Calculated properties

LiMg2 [I4/mmm] | r2SCAN meta-GGA | density 1.48 g/cm³ | decomposition energy (negative if stable) -10 meV per atom | atomization energy per atom 1.72 eV per atom | electronic density of states at the Fermi level N(EF) 0.30 per eV per atom
LiZrTe2 [R-3m] | HSE06 hybrid DFT | density 5.91 g/cm³
LiNbN2 [P63/mmc] | r2SCAN meta-GGA | density 5.00 g/cm³ | decomposition energy (negative if stable) 74 meV per atom | atomization energy per atom 5.47 eV per atom
SrSb3 [No. 225] | GGA-PBEsol | density 6.47 g/cm³ | electronic density of states at the Fermi level N(EF) 0.59 per eV per atom
LaZn2Ga2 [No. 139] | r2SCAN meta-GGA | density 6.98 g/cm³ | decomposition energy (negative if stable) -25 meV per atom | atomization energy per atom 3.10 eV per atom | electronic density of states at the Fermi level N(EF) 0.26 per eV per atom
Hg3BrF5 [No. 8] | r2SCAN+D4 | density 8.52 g/cm³
Zr2AuIn [No. 139] | GGA-PBEsol | density 10.29 g/cm³ | electronic density of states at the Fermi level N(EF) 0.96 per eV per atom
ZrIBr [No. 187] | r2SCAN+rVV10 | density 5.92 g/cm³ | decomposition energy (negative if stable) 39 meV per atom | atomization energy per atom 4.21 eV per atom
Ho3BiO3 [C2/m] | r2SCAN meta-GGA | density 9.70 g/cm³ | decomposition energy (negative if stable) 34 meV per atom
CuAuBe2 [No. 225] | r2SCAN meta-GGA | density 10.34 g/cm³ | decomposition energy (negative if stable) 15 meV per atom | atomization energy per atom 3.86 eV per atom | electronic density of states at the Fermi level N(EF) 0.23 per eV per atom
ReAlSi [No. 8] | r2SCAN+rVV10 | density 9.98 g/cm³ | atomization energy per atom 5.95 eV per atom
Pt2BeZn [P4/mmm] | GGA-PBE | density 14.73 g/cm³ | decomposition energy (negative if stable) -11 meV per atom | atomization energy per atom 4.64 eV per atom | electronic density of states at the Fermi level N(EF) 0.21 per eV per atom
Na2CuSbCl6 [No. 146] | r2SCAN+rVV10 | density 2.98 g/cm³ | decomposition energy (negative if stable) 40 meV per atom | atomization energy per atom 3.09 eV per atom
TbCrC2 [No. 62] | r2SCAN meta-GGA | density 8.05 g/cm³ | decomposition energy (negative if stable) 150 meV per atom | electronic density of states at the Fermi level N(EF) 0.32 per eV per atom
Cs4NaI3 [Pm-3m] | r2SCAN meta-GGA | density 3.07 g/cm³ | atomization energy per atom 2.20 eV per atom
Li2CaF4 [No. 139] | r2SCAN meta-GGA | density 2.93 g/cm³ | decomposition energy (negative if stable) 57 meV per atom | atomization energy per atom 4.82 eV per atom
IrSnAs [No. 216] | r2SCAN meta-GGA | density 10.78 g/cm³ | decomposition energy (negative if stable) 274 meV per atom | atomization energy per atom 4.57 eV per atom | electronic density of states at the Fermi level N(EF) 0.46 per eV per atom
Nb2O4(TeO3) [No. 19] | r2SCAN+D4 | density 5.25 g/cm³ | decomposition energy (negative if stable) 52 meV per atom
KCdSn3 [No. 107] | r2SCAN meta-GGA | density 5.47 g/cm³ | decomposition energy (negative if stable) 26 meV per atom | atomization energy per atom 2.50 eV per atom | electronic density of states at the Fermi level N(EF) 0.27 per eV per atom
K2NiS2 [No. 72] | r2SCAN+rVV10 | density 2.68 g/cm³ | decomposition energy (negative if stable) 40 meV per atom | atomization energy per atom 3.58 eV per atom
BrCl [No. 63] | rev-vdW-DF2 | density 3.35 g/cm³
CsZnPS4 [No. 4] | r2SCAN+rVV10 | density 3.28 g/cm³ | decomposition energy (negative if stable) 48 meV per atom | atomization energy per atom 3.45 eV per atom
SrPbS2 [No. 166] | r2SCAN meta-GGA | density 5.46 g/cm³ | decomposition energy (negative if stable) 24 meV per atom
KLuZnTe3 [No. 63] | r2SCAN+rVV10 | density 5.81 g/cm³ | atomization energy per atom 3.67 eV per atom
CsCl-type LiAl | r2SCAN meta-GGA | density 1.84 g/cm³ | atomization energy per atom 2.67 eV per atom | electronic density of states at the Fermi level N(EF) 0.225 per eV per atom; vs experiment: LiAl (δ, cubic, Fd-3m): density 1.725 g/cm³
Sc3Ti2N5 [No. 12] | r2SCAN meta-GGA | density 4.76 g/cm³ | decomposition energy (negative if stable) 7 meV per atom | atomization energy per atom 6.62 eV per atom | electronic density of states at the Fermi level N(EF) 0.27 per eV per atom
NaAsTe2 [No. 166] | r2SCAN+rVV10 | density 5.21 g/cm³ | decomposition energy (negative if stable) 43 meV per atom | atomization energy per atom 2.70 eV per atom
CaGa2As2 [No. 166] | r2SCAN+rVV10 | density 4.83 g/cm³ | decomposition energy (negative if stable) -25 meV per atom | atomization energy per atom 3.65 eV per atom; vs experiment: CaGa2As2 (trigonal): density 4.793 g/cm³ (200 K, calculated from X-ray cell)
RbOsP [No. 129] | r2SCAN+rVV10 | density 5.67 g/cm³ | atomization energy per atom 4.72 eV per atom
LiAlF4 [No. 20] | r2SCAN meta-GGA | density 2.78 g/cm³ | atomization energy per atom 5.08 eV per atom
zinc-blende CdSe | r2SCAN meta-GGA | density 5.51 g/cm³ | decomposition energy (negative if stable) -415 meV per atom | atomization energy per atom 2.56 eV per atom; vs experiment: density 5.74 g/cm³ (zincblende, 300 K); CdSe (P63mc): cohesive energy 108.8 kcal/mol (atomization energy per formula unit)
Sm2B3C2 [No. 65] | r2SCAN meta-GGA | density 6.59 g/cm³ | decomposition energy (negative if stable) 6 meV per atom | electronic density of states at the Fermi level N(EF) 0.31 per eV per atom